Computed values

## LaCoGaN (P4/nmm)
r²SCAN results
reflectivity (450 nm): 37 %
reflectivity (550 nm): 45 %
reflectivity (633 nm): 48 %
reflectivity (650 nm): 49 %

## AuMg2Y (No. 216)
r²SCAN results
reflectivity (450 nm): 46 %
reflectivity (550 nm): 35 %
reflectivity (633 nm): 47 %
reflectivity (650 nm): 51 %